First-principles data

Compound	Space group	Case	Functional	Remark	Result
hafnium copper arsenide Hf6CuAs2	P-62m, no. 189	-	r²SCAN	-	cell volume per atom 18.9 Å3/atom
intermetallic Mg8Bi	I4/mmm, no. 139	(100) face, film 14.6 angstroms in thickness	WC	doubtful: it includes the strain energy of another functional's geometry	surface formation energy 0.83 J m-2
intermetallic Hf5Fe4Pd	P4/mmm, no. 123	(110) face, film 8.7 angstroms in thickness	PBEsol	-	mean nearest-neighbour distance 2.605 Å; slab thickness d between the centres of the outermost atoms 6.628 Å; min. internuclear distance 2.464 Å
magnesium vanadium oxide MgV2O4	Imma, no. 74	N_O center (next to 2 Mg and 2 V), 1 in every 16 substituted	HSE03	-	D(E) averaged from about 0.4 eV below to about 0.4 eV above E_F 0.000 states/eV per atom; M_tot per cell 15 μ_B; largest local magnetic moment (spin contribution) 1.692 μ_B